Computed values

crystal	space group	method	remark	formation energy [eV/atom]	lab value
magnesium molybdate (MgMoO$_4$)	P4/nbm	WC	-	-2.40	MgMoO4 (C2/m): formation enthalpy -329.9 kcal/mol (298 K)
ZrPt4HgAu3	Fmm2	MACE-MPA-0 (machine-learned potential)	-	-0.27	-
Sn$_2$CdZnSb$_4$	I$\bar{4}$	r2SCAN	-	-0.09	-
V2Ni13	P-1	LDA	doubtful: it includes the strain energy of another functional's geometry	-0.14	-
CuAl2-type CuIn$_2$	-	PBEsol	-	-0.02	-
AuBaO$_2$	C2/m	PBEsol	-	-1.52	-
Ag$_2$SiSTe$_2$	Cmc2$_1$	PET-MAD-S 1.6 (machine-learned potential)	-	-0.19	-
beta′-Mg$_9$Si$_5$	-	r2SCAN+SOC	doubtful: it includes the strain energy of another functional's geometry	-0.13	-